DFT results

formula; symmetry; case; theory; remark; isotropic ¹³C hyperfine coupling constant [MHz]; dipolar part of the ¹³C hyperfine interaction, (A∥ − A_iso)/2 [MHz]
4H-carborundum; P63mc, No. 186; Ti_i center, 4H polytype, charge +1, spin 3/2, about C3v symmetry, nucleus: C with 4 Si at 1.86 to 1.89 Å, 3.94 Å from the atom with the most spin, mean of 3 alike; r2SCAN on HSE06 geometries; in a test radical the isotropic part was over 25% off the all-electron value; 5.14; 0.32